First-principles data

[HSE06 hybrid DFT] SrNi2Si in #166: softest optical mode frequency at q = 0 (negative if unstable) = 77.36 1/cm
[DFT-LDA] ruthenium(VIII) oxide in #121: softest optical mode frequency at q = 0 (negative if unstable) = 103.4 1/cm
[r²SCAN+D3(BJ)] H2ScBr5 in #1: softest optical mode frequency at q = 0 (negative if unstable) = 49.54 1/cm
[DFT (PBEsol)] SrAg2SnSi in I4mm: softest optical mode frequency at q = 0 (negative if unstable) = 47.39 1/cm, ab-plane electron-phonon resistivity at 300 K = 15.04 μΩ·cm, phonon-limited electrical resistivity ρ_c at 300 K = 8.844 μΩ·cm, EPC constant λ = 0.307, electron mean free path λ (300 K) = 12.74 nm
[Stillinger-Weber (force field)] ordered HgS0.25Te0.75 in #160: softest optical mode frequency at q = 0 (negative if unstable) = 26.81 1/cm
[r2SCAN meta-GGA] MgAs2 in #98: softest optical mode frequency at q = 0 (negative if unstable) = 84.86 1/cm, average lattice thermal conductivity at 300 K = 7.186 W/(m·K), 300 K lattice thermal conductivity (LTC) transverse to the c axis = 6.110 W/(m·K), κ_L along the c axis at 300 K = 9.336 W/(m·K), orientation-averaged phonon thermal conductivity at 300 K for isotopically pure material = 7.250 W/(m·K)
[MACE-MPA-0 (machine-learned potential)] Li2BaSe2 in #139: softest optical mode frequency at q = 0 (negative if unstable) = 67.24 1/cm
[DFT (PBEsol)] hexagonal niobium diboride: softest optical mode frequency at q = 0 (negative if unstable) = 434.9 1/cm
[PET-OMat-S (machine-learned potential)] Ti3Pt2Si in #123: softest optical mode frequency at q = 0 (negative if unstable) = 60.93 1/cm
[rVV10] NbVS3Te in P3m1: softest optical mode frequency at q = 0 (negative if unstable) = 23.02 1/cm
[r2SCAN meta-GGA] TiCu2Pt2 in #139: softest optical mode frequency at q = 0 (negative if unstable) = 100.6 1/cm
[PET-OMat-S (machine-learned potential)] Cs2Mg2SbBi in #99: softest optical mode frequency at q = 0 (negative if unstable) = 48.99 1/cm, average lattice thermal conductivity at 300 K = 1.445 W/(m·K), 300 K lattice thermal conductivity (LTC) transverse to the c axis = 1.915 W/(m·K), κ_L along the c axis at 300 K = 0.506 W/(m·K), orientation-averaged phonon thermal conductivity at 300 K for isotopically pure material = 1.457 W/(m·K)